DFT results

r2SCAN+rVV10 predicts that w-ZnO with 2.08% Zr and 2.08% compensating vacancies on the cation sublattice (fully relaxed Zn46ZrO48 supercell, one special quasi-random structure) (remark: not checked against measurements) has a kt2 (electromechanical coupling) of 9.8 %. r²SCAN predicts that Al0.67Sc0.33N (wurtzite), Mg content 2.08% and Si content 2.08% of cation sites (fully relaxed Al30Sc16SiMgN48 supercell, one special quasi-random structure) (remark: the same calculation in r2SCAN+rVV10 missed its lab check) has a kt2 (electromechanical coupling) of 19.2 %. r2SCAN+rVV10 gives wurtzite ZnO with Zr on 4.17% of the cation sites and compensating vacancies on 4.17% of the cation sites (stress-free, one quasi-random Zn44Zr2O48 cell) (remark: not checked against measurements) a kt2 (electromechanical coupling) of 9.1 %. GGA-PBEsol gives w-ZnO with 4.17% Y and 2.08% compensating vacancies on the cation sublattice (fully relaxed Zn45Y2O48 supercell, one special quasi-random structure) (remark: not checked against measurements) a kt2 (electromechanical coupling) of 8.2 %. GGA-PBEsol predicts that hexagonal wurtzite ZnO having Li on 4.17% of its cation sites and compensating vacancies on 2.08% of its O sites (fully relaxed Zn46Li2O47 supercell, one special quasi-random structure) (remark: not checked against measurements) has a kt2 (electromechanical coupling) of 7.3 %. DFT-LDA predicts that w-Al0.67Sc0.33N with 8.33% As on the anion sublattice (fully relaxed Al32Sc16N44As4 supercell, one special quasi-random structure) (remark: the same calculation in r2SCAN+rVV10 missed its lab check) has a kt2 (electromechanical coupling) of 10.3 %.